DFT results

WMoSSe3, V_Se (q = 0) (site 2 of 3) in a sheet, 36-atom cell, from the pure elements by optB88-vdW (remark: doubtful: it includes the strain energy of another functional's geometry) -> formation enthalpy 2.2 eV
Ag5BiTe6 in C2/m, Bi_Te (q = 0) (site 2 of 2), 36-atom cell, from the pure elements by DFT (PBEsol) (remark: doubtful) -> formation enthalpy 0.4 eV
ScZrPd6 in P4/mmm, V_Zr (q = 0), 32-atom cell, from the pure elements by r2SCAN meta-GGA (remark: doubtful) -> formation enthalpy 5.1 eV
CeCuGe in P6_3/mmc, V_Ce (q = 0), 24-atom cell, from the pure elements by SevenNet-0 (machine-learned potential) -> formation enthalpy 2.7 eV
Ca2ZnSn in P4/mmm, Ca_Sn (q = 0), 32-atom cell, from the pure elements by r2SCAN meta-GGA -> formation enthalpy 1.8 eV
Y4Sb3Bi in Pm-3m, V_Y (q = 0) (next to 6 Sb), 32-atom cell, from the pure elements by HSE06 hybrid DFT (remark: doubtful: it includes the strain energy of another functional's geometry) -> formation enthalpy 5.5 eV
Li2ClBr in P-4m2, V_Cl (q = 0), 32-atom cell, from the pure elements by r2SCAN meta-GGA -> formation enthalpy 5.1 eV
Y6ScAlN8 in R-3m, V_N (q = 0) (site 1 of 4), 48-atom cell, from the pure elements by PET-MAD-S 1.6 (machine-learned potential) -> formation enthalpy 3.9 eV
CdHgZn2S4 in P-42m, V_Cd (q = 0), 32-atom cell, from the pure elements by WC (remark: doubtful: it includes the strain energy of another functional's geometry) -> formation enthalpy 3.7 eV
TiNbV4 in F-43m, neutral vanadium on the Nb site, 24-atom cell, from the pure elements by LAK (remark: doubtful: it includes the strain energy of another functional's geometry) -> formation enthalpy 0.3 eV
Ga8As5Sb3 in Pmm2, V_As (q = 0) (site 3 of 4), 32-atom cell, from the pure elements by r2SCAN-L (remark: doubtful: it includes the strain energy of another functional's geometry) -> formation enthalpy 3.3 eV
AcMnOTe2 in C2/m, neutral Ar interstitial, 30-atom cell, from the pure elements by r2SCAN+rVV10 (remark: not the ground state; doubtful: it includes the strain energy of another functional's geometry) -> formation enthalpy 4.2 eV
In7P6Sb in P1, neutral P vacancy (site 1 of 6), 28-atom cell, from the pure elements by DFT (PBEsol) -> formation enthalpy 2.5 eV
NiSb2 in Pa-3, neutral Sb vacancy, 24-atom cell, Ni-rich by AM05 (remark: doubtful: it includes the strain energy of another functional's geometry) -> formation enthalpy 2.0 eV
Sn7SiGe8 in Cm, neutral Ge vacancy (site 8 of 8), 48-atom cell, from the pure elements by r2SCAN meta-GGA (remark: doubtful: a label or description may not fit the structure that was computed) -> formation enthalpy 0.4 eV
Mg4CdZnSe6 in P2/m, neutral Se vacancy (site 2 of 4), 48-atom cell, from the pure elements by N12 (remark: doubtful: it includes the strain energy of another functional's geometry) -> formation enthalpy 2.0 eV
SrAu4Sb in F-43m, neutral B interstitial, 24-atom cell, from the pure elements by HSE06 hybrid DFT (remark: doubtful: it includes the strain energy of another functional's geometry) -> formation enthalpy 1.6 eV
Ti7CuAl6 in P2/m, neutral O interstitial, 28-atom cell, from the pure elements by r2SCAN meta-GGA -> formation enthalpy -3.7 eV
MgPbSSe in P2/m, Pb_S (q = 0), 32-atom cell, from the pure elements by DFT (PBEsol) -> formation enthalpy 3.7 eV
Pd5AuIn6 in P2/m, Au_Pd (q = 0) (site 1 of 3), 24-atom cell, from the pure elements by MACE-MPA-0 (machine-learned potential) (remark: doubtful) -> formation enthalpy 0.9 eV
Zr3Se2Te4 in P-3m1, V_Se (q = 0), 36-atom cell, from the pure elements by rVV10 -> formation enthalpy 3.5 eV
ZnTa2N4 in Fd-3m, V_Zn (q = 0), 28-atom cell, from the pure elements by vdW-DF-cx (remark: doubtful: it includes the strain energy of another functional's geometry) -> formation enthalpy 4.7 eV
K2TlCl3 in Immm, K_Tl (q = 0), 30-atom cell, from the pure elements by DFT-LDA (remark: doubtful: it includes the strain energy of another functional's geometry) -> formation enthalpy -2.2 eV
V4C3 in Cmmm, neutral V vacancy (4-fold site), 28-atom cell, C-rich by PET-OMat-S (machine-learned potential) -> formation enthalpy 2.7 eV